Formula, System, Method, Remark, Density of atomic contacts across the interface between film-side Al and electrode-side Ti [per nm²], Shortest Al(film)–Ti(electrode) distance [Å], "avg. contact length, film Al to electrode Ti [Å]"
wurtzite Al0.67Sc0.33N(0001) film sandwiched between Ti-terminated TiN(111) electrodes under short-circuit conditions, "8 cation planes thick, ordered alloy with zigzag chains of the rarer cation, rock-salt TiN strained to fit the film, single domain, with 1/3 N added for each outermost cation at its top interface, polarized toward the top interface, at the interface that the polarization points toward", r2SCAN+rVV10, not checked against measurements; the electrode is strained by up to 5.6%, 14.5, 3.29, 3.31